DFT results

Ti3AlN(100) [Pm-3m]/MgO(100) [Fm-3m] junction by r2SCAN+rVV10 (remark: this method failed a lab check: work of separation) => work of separation (WoS) 2.36 J/m²
BP(111)B [F-43m]/Al5C3N(0001) [P63/mmc] junction by r2SCAN+rVV10 => work of separation (WoS) 1.95 J/m², shortest nearest-neighbour distance across the interface 1.64 angstrom, interface dipole Δ 2.81 eV
Sr3BiN(110) [Pm-3m]/AgI(110) [F-43m] heterojunction by r2SCAN+rVV10 with HSE06 band edges => valence-band offset (film minus the substrate) 2.23 eV, conduction-band offset (film minus the substrate) 0.677 eV
TaB2(10-12) [P6/mmm]/CdSe(110) [F-43m] interface, fit 3 by r2SCAN+rVV10 with HSE06 band edges (remark: this method failed a lab check: a barrier's change between two metals on one substrate) => barrier height Φ_Bn -0.228 eV, barrier height Φ_Bp 1.62 eV
Fm-3m Cu(111) on F-43m Li2AgSb(110) by r2SCAN+rVV10 (remark: this method failed a lab check: work of separation) => work of separation (WoS) 1.79 J/m²
InAsP (P fraction 0.875)/ZnMgSe (Zn fraction 0.3125) heterostructure, (110) orientation, at the in-plane lattice constant of InP by HSE06+SOC (remark: this method failed a lab check: barrier for electrons) => conduction-band offset (second layer minus the first layer) 0.560 eV
I4/mmm RbAgO(101) on Pmc21 ScAlN2(100) [wurtzite (11-20)] by r2SCAN+rVV10 => work of separation (WoS) 0.912 J/m², shortest nearest-neighbour distance across the interface 1.78 angstrom, interface dipole Δ -2.34 eV
CuZn(110)–AlF3(10−10) interface by r2SCAN+rVV10 with HSE06 band edges => barrier height Φ_Bn 2.55 eV
Pt(111) [Fm-3m]/Nb3Ge(111) [Pm-3n] junction by r2SCAN+rVV10 => work of separation (WoS) 4.83 J/m², shortest nearest-neighbour distance across the interface 2.57 angstrom, contact potential difference V_CPD 2.20 eV
W(111) [Im-3m]/V2AlC(0001) [P63/mmc] junction by r2SCAN+rVV10 => work of separation (WoS) 4.77 J/m², shortest nearest-neighbour distance across the interface 2.39 angstrom, contact potential difference V_CPD -0.615 eV
Pt3Ge2(001) [Pnma]/Cu3AsS4(010) [Pmn21] junction by r2SCAN+rVV10 (remark: this method failed a lab check: work of separation) => work of separation (WoS) 0.924 J/m²
BaSnO3(100) [Pm-3m]/CuGaTe2(110) [I-42d] junction, fit 2 by r2SCAN+rVV10 => work of separation (WoS) 0.913 J/m², shortest nearest-neighbour distance across the interface 1.90 angstrom, interface dipole Δ -0.521 eV
Fm-3m VN(100) on Fm-3m PbS(100), fit 2 by r2SCAN+rVV10 (remark: this method failed a lab check: work of separation) => work of separation (WoS) 0.593 J/m²
ScO2 (space group #12) by a fit to the RPA's screening (on r2SCAN's bands) => inverse screening radius 1.50 Å⁻¹
PtTeSe on PtSe2 by r2SCAN+rVV10 => E_bind 15.5 meV/Å², vdW gap width 3.33 angstrom, interface dipole Δ 0.108 eV
Cr(110) on TiO2(101) (rutile structure) by r2SCAN+rVV10 (remark: this method failed a lab check: a work of adhesion's change between two substrates) => interfacial cleavage energy 2.36 J/m², W_ad (capped at 2γ_metal) 2.36 J/m², equilibrium wetting angle θ_eq 104 °
MoSe2(0001) [P63/mmc]/Mg2SiO4(100) [Pnma] heterojunction by r2SCAN+rVV10 with HSE06 band edges => valence-band offset (film minus the substrate) 1.22 eV, conduction-band offset (film minus the substrate) -4.16 eV
2L-CoCl2 by r2SCAN+rVV10 => reversible work of separation per unit interface area 0.209 J/m², interlayer shear force constant per unit area 10.8 GPa/nm, vdW gap between facing atomic planes 3.09 angstrom
TaN(100) [Fm-3m]/ThTe(110) [Pm-3m] junction by r2SCAN+rVV10 => work of separation (WoS) 1.82 J/m², shortest nearest-neighbour distance across the interface 2.27 angstrom, contact potential difference V_CPD 0.556 eV
4H-SiC/a-Zr0.6Be0.4O1.6 interface by dielectric-dependent PBE0 (remark: a learned potential made the glass) => calculated E_g,ins 6.02 eV
AlInSe3 (space group #169) by r2SCAN+rVV10 => volume 26.6 Å3/atom
RuAs2(101) [Pnnm]/LaOCl(001) [P4/nmm] heterojunction by r2SCAN+rVV10 with HSE06 band edges => valence-band offset (film minus the substrate) 3.11 eV, conduction-band offset (film minus the substrate) -1.49 eV
TaN(100) contact to 1L PtS2 by r2SCAN+rVV10 with HSE06 band edges (remark: the sheet didn't stay whole; this method failed a lab check: a barrier's change between two contacts, against spectra) => barrier height Φ_Bn 0.991 eV, barrier height Φ_Bp 1.66 eV
Zn(0001) [P63/mmc]/CdZnTe2(100) [P-4m2] [zincblende (110)] junction by r2SCAN+rVV10 (remark: this method failed a lab check: work of separation) => work of separation (WoS) 0.499 J/m²